DFT results

According to ωB97M-V//r²SCAN+rVV10, the reaction [C4H10O3Si]H* + Ru(EtCp)2 → [C4H10O3Si]Ru(EtCp)* + EtCpH (Ru(EtCp)2 = bis(ethylcyclopentadienyl)ruthenium) at a full inhibitor layer of butyltrihydroxysilane (bound by Si(nBu)(OH)3 + NH2* → SiC4H11O3* + NH3; 3.4 per nm²) on amorphous Si3N4 with 4.3 NH2 and 4.3 NH per 100 Å² of surface (A = 1.16 nm² per cell) (remark: not checked against measurements; its edge-sharing tetrahedra may be unusually reactive; one patch of a glass that a learned potential made; the slab has a lower form) has an E_TS − E(separated reactants) of 2.31 eV, a transition-state energy relative to the adsorbed state of 3.44 eV, a reaction energy before product desorption, relative to the separated reactants of 1.53 eV and an energy of the separated products relative to the separated reactants of 2.28 eV.